Computed values

[DD-PBE0 on HSE06 geometries] 4H-SiC, vanadium substituting for silicon neighboring fluorine in an interstitial position, 4H polytype, charge -2, spin 1, on the hexagonal site of Si, about Cs symmetry, nucleus: V with 1 F at 1.92 Å and 4 C at 2.03 to 2.09 Å, part of the defect and with the most spin (remark: transition-metal guests' couplings missed their lab check; the orbital term is left out, and may be large): isotropic ⁵¹V hyperfine coupling constant = -71.9 MHz, dipolar ⁵¹V hyperfine coupling T (A∥ = a_iso + 2T) = 8.28 MHz